Relaxed structures from a DFT study of the aqueous oxidation of the Ge-Ge bond of GeH(OH)2-GeH3 (a cluster model of germanium) by H2SO5; 3 further explicit waters, its parts already together, multistep oxidation

They can include metastable forms and fragments. Learned potentials proposed many of the starting structures.

The reactants' complex (2 Ge, 14 H, 10 O and 1 S atoms, singlet), relaxed in B3LYP-D4 in a continuum of water:
27
pbc="F F F"
O 1.439 0.026 -1.26
Ge -0.115 0.663 -2.142
O -1.468 -0.179 -1.289
Ge -0.125 3.081 -1.823
O -2.138 -1.611 1.858
O -1.555 -0.316 1.623
S -0.309 -0.038 2.697
O 0.675 -1.083 2.461
O -0.901 -0.072 4.015
O 0.084 1.283 2.228
O 2.243 1.64 0.552
O 1.306 -2.166 -0.027
O -1.333 -2.724 -0.448
H 1.374 -0.918 -0.8
H -0.045 -0.05 -3.495
H -1.561 0.098 -0.357
H -0.434 3.343 -0.344
H 1.256 3.622 -2.216
H -1.224 3.651 -2.73
H -1.846 -2.112 1.04
H 1.524 1.549 1.22
H 3.049 1.332 0.995
H 1.806 0.671 -0.545
H 0.43 -2.562 -0.246
H 1.179 -1.828 0.887
H -1.856 -3.413 -0.885
H -1.456 -1.889 -0.968

The products' complex (2 Ge, 14 H, 10 O and 1 S atoms, singlet), relaxed in B3LYP-D4 in a continuum of water:
27
pbc="F F F"
O -3.056 -0.461 -0.046
Ge -1.98 -1.865 -0.258
O -0.666 -1.396 -1.388
Ge -0.216 1.744 1.627
O -1.078 -2.179 1.271
O -1.213 1.651 0.038
S -0.747 2.253 -1.353
O -0.883 1.14 -2.3
O -1.638 3.361 -1.646
O 0.649 2.667 -1.163
O 1.561 -1.859 1.746
O 1.832 -1.447 -0.761
O 2.718 0.883 -1.327
H 0.845 -1.454 -1.03
H -2.776 -3.077 -0.714
H -0.782 -0.48 -1.754
H 1.093 1.013 1.34
H -0.057 3.238 1.915
H -1.167 1.01 2.569
H 0.578 -1.965 1.684
H 1.698 -1.045 2.256
H 1.825 -1.582 0.26
H -2.533 0.365 0.048
H 2.198 -0.504 -0.964
H 1.982 1.54 -1.259
H 3.385 1.179 -0.688
H -1.573 -2.732 1.897

The products' complex (2 Ge, 14 H, 10 O and 1 S atoms, singlet), relaxed in B3LYP-D4 in a continuum of water:
27
pbc="F F F"
O -0.59 -0.902 -1.549
Ge -1.497 -0.457 -0.069
O -0.89 -2.166 0.935
Ge -0.641 0.733 2.829
O -0.539 0.532 1.02
O -2.234 1.235 -1.079
S -1.52 2.074 -2.101
O -0.367 2.741 -1.518
O -0.995 1.032 -3.161
O -2.435 2.941 -2.8
O 1.686 -2.115 1.537
O 1.982 -1.035 -1.048
O 2.166 1.698 -0.87
H 0.398 -1.021 -1.366
H -2.942 -0.868 0.108
H -1.12 -3.004 0.499
H 0.62 0.069 3.401
H -0.652 2.252 3.052
H -1.932 0.051 3.307
H 1.817 -1.522 2.296
H 2.127 -2.946 1.777
H 2.015 -1.382 -0.132
H -0.74 0.176 -2.649
H 2.126 -0.06 -0.967
H 1.285 2.052 -1.116
H 2.782 2.1 -1.501
H 0.088 -2.209 1.164

An intermediate (2 Ge, 14 H, 10 O and 1 S atoms, singlet), relaxed in B3LYP-D4 in a continuum of water:
27
pbc="F F F"
O -2.477 -1.226 0.443
Ge -0.611 -0.525 0.635
O -0.146 -1.096 -1.021
Ge -1.18 1.838 0.853
O 1.639 0.175 0.819
O 2.533 -0.937 0.99
S 3.539 -1.028 -0.353
O 4.269 -2.226 0.002
O 2.627 -1.167 -1.481
O 4.305 0.2 -0.364
O -3.76 -0.187 -1.496
O 2.256 1.753 2.752
O -1.524 0.306 -2.915
H -3.037 -0.838 -0.339
H -0.229 -1.529 1.724
H 0.823 -1.094 -1.18
H -2.538 2.059 0.175
H -0.075 2.649 0.164
H -1.25 2.168 2.351
H 1.892 0.793 1.596
H -4.334 -0.821 -1.954
H -3.015 0.009 -2.128
H -2.54 -2.196 0.392
H 2.017 1.371 3.612
H 3.215 1.898 2.801
H -1.452 -0.134 -3.775
H -0.946 -0.217 -2.303

An intermediate (2 Ge, 14 H, 10 O and 1 S atoms, singlet), relaxed in B3LYP-D4 in a continuum of water:
27
pbc="F F F"
O -0.599 -0.789 -1.073
Ge -1.607 -0.3 0.389
O -0.874 -2.523 1.11
Ge -0.472 0.469 2.41
O -2.016 1.486 -0.163
O -2.586 1.541 -1.501
S -1.55 2.355 -2.501
O -2.306 2.301 -3.734
O -1.356 3.67 -1.93
O -0.323 1.547 -2.512
O 1.869 -2.211 1.699
O 1.854 -0.979 -0.61
O 1.929 1.59 -0.804
H 0.823 -1.011 -0.804
H -2.96 -1.009 0.277
H -0.966 -3.158 0.381
H 1.028 0.583 2.108
H -1.046 1.845 2.785
H -0.718 -0.542 3.54
H 2.008 -1.679 2.5
H 2.47 -2.969 1.779
H 1.974 -1.371 0.311
H -0.532 -0.032 -1.7
H 2.038 0.025 -0.605
H 1.155 1.7 -1.401
H 2.678 1.98 -1.279
H 0.085 -2.52 1.327

An intermediate (2 Ge, 14 H, 10 O and 1 S atoms, singlet), relaxed in B3LYP-D4 in a continuum of water:
27
pbc="F F F"
O 2.026 2.052 0.197
Ge 0.986 0.456 -0.921
O -0.168 -0.818 -1.943
Ge 2.379 -1.149 0.271
O -0.45 1.308 -0.05
O -1.655 0.536 0.092
S -1.724 -0.128 1.615
O -0.687 -1.154 1.636
O -3.08 -0.629 1.594
O -1.466 0.96 2.545
O -2.259 0.301 -3.074
O 1.153 2.012 2.703
O -0.948 -2.888 -0.538
H 1.867 2.941 -0.161
H 1.322 1.26 -2.178
H -0.965 -0.393 -2.391
H 3.779 -1.045 -0.359
H 1.814 -2.563 0.102
H 2.427 -0.728 1.744
H -2.012 0.938 -3.764
H -2.709 0.831 -2.396
H 0.249 1.631 2.669
H 1.723 2.076 1.156
H 1.672 1.377 3.22
H -0.895 -2.445 0.337
H -1.886 -3.102 -0.659
H -0.497 -1.636 -1.447
